Task: estimate the HSE06-D3(BJ) on r2SCAN+rVV10 geometries result for a bilayer of boron phosphide on WSSe (Se-W-S from the bottom) in AbA Ca stacking (sites lettered from the bottom, anions in capitals, strained to a common lattice) (remark: not checked against measurements; sensitive to the layer spacing, which this method didn't relax).
Answer: ΔE relative to AbA Bc stacking 50.79 meV per unit cell